Computed values

crystal	symmetry	theory	result
Nb2Te3O11	P21212	r2SCAN	number of 2p electrons per oxygen atom in filled states 4.9; mean energy of the filled oxygen 2p states measured from the valence band edge -2.87 eV
hexagonal ScZr₁₁	P6/mmm, #191	r2SCAN	number of 3d electrons per scandium atom in filled states 1.7; occupied Sc 3d band centre relative to EF -0.96 eV; number of 4d electrons per zirconium atom in filled states 3.1; occupied Zr 4d band centre relative to EF -1.43 eV
hexagonal Ba₃LaTc₂O₉	P6₃/mmc, #194	r2SCAN	number of 4d electrons per technetium atom in filled states 4.6; occupied Tc 4d band centre relative to EF -4.22 eV; number of 2p electrons per oxygen atom in filled states 4.9; occupied O 2p band centre relative to EF -3.47 eV
monoclinic RbKRuO₄	P2₁/m, #11	r2SCAN	number of 4p electrons per rubidium atom in filled states 6.0; mean energy of the filled rubidium 4p states measured from the valence band edge -10.51 eV; number of 3p electrons per potassium atom in filled states 6.0; mean energy of the filled potassium 3p states measured from the valence band edge -13.23 eV; number of 4d electrons per ruthenium atom in filled states 5.4; mean energy of the filled ruthenium 4d states measured from the valence band edge -5.71 eV
hexagonal UNi₂Al₃	P6/mmm, #191	r2SCAN	number of 3p electrons per aluminum atom in filled states 2.3; occupied Al 3p band centre relative to EF -3.44 eV
monoclinic Li₃Y₂AlS₆	C2/m, #12	r2SCAN	number of 4d electrons per yttrium atom in filled states 1.8; number of 3p electrons per aluminum atom in filled states 1.6; number of 3p electrons per sulfur atom in filled states 4.9; mean energy of the filled sulfur 3p states measured from the valence band edge -1.78 eV
monoclinic Mn₂Sb₃O₆Cl	P2/c, #13	r2SCAN+U+rVV10	number of 2p electrons per oxygen atom in filled states 5.1; mean energy of the filled oxygen 2p states measured from the valence band edge -3.95 eV; number of 3p electrons per chlorine atom in filled states 5.6; mean energy of the filled chlorine 3p states measured from the valence band edge -3.24 eV
tetragonal Rb₂NbSBr₅	I4mm, #107	r2SCAN+rVV10	number of 4p electrons per rubidium atom in filled states 6.0; mean energy of the filled rubidium 4p states measured from the valence band edge -9.68 eV; number of 4d electrons per niobium atom in filled states 3.7; number of 3p electrons per sulfur atom in filled states 4.4; mean energy of the filled sulfur 3p states measured from the valence band edge -1.70 eV; number of 4p electrons per bromine atom in filled states 5.4